| formula | symmetry | case | method | result |
|---|---|---|---|---|
| orthorhombic AuSnInSe<sub>3</sub> | #63 | - | PET-OMat-S (machine-learned potential) | G<sub>H</sub> 15.43 GPa; VRH-averaged elastic modulus E 40.44 GPa; Poisson's ratio (Hill) 0.310; longitudinal wave velocity of the polycrystalline aggregate 2.854 km/s; aggregate shear-wave velocity V<sub>S</sub> 1.498 km/s; Debye temperature derived from elastic moduli 166.6 K |
| YNiCu | Pmma | (100) surface, 10.0 Å film | r2SCAN | workfunction 3.62 eV |